Sr3Ti2PbO9 (space group P-3m1) was studied in PBEsol, where its lowest optical-branch frequency at the BZ center (negative for an imaginary mode) equals -107.2 1/cm, its direction-averaged optical dielectric constant equals 5.721, its zero-frequency electronic refractive index (directional average) equals 2.392 and its signed birefringence (n$_ε$ − n$_ω$) equals -0.010.
aluminum tantalum carbide (Al$_2$TaC$_3$) (space group #164) (ε$_{biax}$ = -1% in the (10$\bar{1}$0) plane) was studied in PBEsol, where its c-axis length equals 7.421 angstrom, its density equals 7.471 g/cc, its mean nearest-neighbor separation equals 2.141 angstrom, its shortest Al–neighbor distance in the first coordination shell equals 2.121 angstrom, its d$_{max}$ from Al to its first coordination shell equals 2.200 angstrom and its strain along the (10$\bar{1}$0) plane normal equals 0.662 %.
Within PBEsol, Sr$_3$VPO$_8$ (space group #160) (under an applied pressure of 10 GPa) (remark: without LO-TO splitting) is found to have a highest optical phonon frequency at Γ of 1043 1/cm.
Within HLE17, Mg$_4$BiSbN$_6$ (space group #8) is found to have a computed energy band gap of 1.3 eV.